Computed values

* monoclinic CoSb2 (P21/c): HSE06 + SOC intrinsic carrier concentration at 300 K 1.9e+20 per cm³, intrinsic carrier concentration at 600 K 2.5e+20 per cm³, intrinsic carrier concentration at 900 K 3.3e+20 per cm³
* Bi2Ge2S5 (P-3m1): HSE06 + SOC intrinsic carrier concentration at 300 K 1.1e+14 per cm³, intrinsic carrier concentration at 600 K 1.7e+17 per cm³, intrinsic carrier concentration at 900 K 2.7e+18 per cm³
* BiS2 (bismuth disulfide) (C2/m): HSE06 + SOC intrinsic carrier concentration at 900 K 3.7e+16 per cm³
* β-silver metavanadate (Cm): r²SCAN + SOC (remark: The holes are so heavy that they may hop rather than move in bands, which the calculation assumes) intrinsic carrier concentration at 900 K 3.9e+16 per cm³
* IrP2 (iridium diphosphide) (P21/c): r²SCAN + SOC (remark: The undoped crystal's own electrons and holes change the coefficient by 10 μV/K or more up to 10¹⁹ per cm³ at 900 K, and the second set's often at heavier doping and lower temperature too. Those values hang on the gap, and on giving electrons and holes the same relaxation time. r2SCAN usually makes a gap too narrow. HSE06 gives these bands a gap of 1.17 eV) intrinsic carrier concentration at 600 K 5.8e+16 per cm³, intrinsic carrier concentration at 900 K 1.4e+18 per cm³
* CaPb3 (Pm-3m): HSE06 + SOC intrinsic carrier concentration at 300 K 1.1e+21 per cm³, intrinsic carrier concentration at 600 K 1.2e+21 per cm³, intrinsic carrier concentration at 900 K 1.3e+21 per cm³
* AgAuS (P21/m): HSE06 + SOC intrinsic carrier concentration at 600 K 1.4e+16 per cm³, intrinsic carrier concentration at 900 K 3.1e+17 per cm³
* RbInTe2 (I4/mcm): r²SCAN + SOC intrinsic carrier concentration at 600 K 3e+14 per cm³, intrinsic carrier concentration at 900 K 3.4e+16 per cm³
* Ag2HgGeTe2S2 (Fmm2): HSE06 + SOC intrinsic carrier concentration at 300 K 1.3e+15 per cm³, intrinsic carrier concentration at 600 K 2.8e+17 per cm³, intrinsic carrier concentration at 900 K 2.4e+18 per cm³
* C7H4N3OTl (P-1): r²SCAN + SOC (remark: The holes are so heavy that they may hop rather than move in bands, which the calculation assumes) intrinsic carrier concentration at 900 K 3.6e+15 per cm³
* BiAs3S6 (P21/m): HSE06 + SOC intrinsic carrier concentration at 600 K 7.2e+14 per cm³, intrinsic carrier concentration at 900 K 8.1e+16 per cm³
* TlErS2 (R-3m): r²SCAN + SOC intrinsic carrier concentration at 900 K 6.8e+15 per cm³